DFT results

We ran MACE-MPA-0 (machine-learned potential) on ZrPt2TeSe5 in Cm and found that its lowest zone-center optical phonon frequency (negative if imaginary) is 23.62 1/cm.
When LaCa2PO6 in P2_1/c is calculated with MACE-MPA-0 (machine-learned potential), the lowest zone-center optical phonon frequency (negative if imaginary) is 67.77 1/cm.
We ran PET-OMat-S (machine-learned potential) on PdLa4PS2 in P2/m and found that its lowest zone-center optical phonon frequency (negative if imaginary) is 64.66 1/cm.
When Hf6C in P-31m is calculated with HSE, the lowest zone-center optical phonon frequency (negative if imaginary) is 89.51 1/cm.
We ran MACE-MPA-0 (machine-learned potential) on CuCo4Ti in F-43m and found that its lowest zone-center optical phonon frequency (negative if imaginary) is 85.40 1/cm.
In the lab, TiBaO3 (Amm2) shows a refractive index of 2.395 (orthorhombic, at 589 nm, least principal value). In the lab, TiBaO3 (P4mm) shows an electronic permittivity of 5.4. We ran GGA-PBEsol on orthorhombic perovskite TiBaO3 and found that its lowest zone-center optical phonon frequency (negative if imaginary) is -74.08 1/cm, its mean clamped-ion dielectric constant is 6.055 and its isotropically averaged refractive index n(λ → ∞) is 2.461.
When RuMn3Ti4 in Pmmm is calculated with MACE-MPA-0 (machine-learned potential), the lowest zone-center optical phonon frequency (negative if imaginary) is 112.5 1/cm.
When Ag3Pt5 in R-3m is calculated with MACE-MPA-0 (machine-learned potential), the lowest zone-center optical phonon frequency (negative if imaginary) is 69.19 1/cm.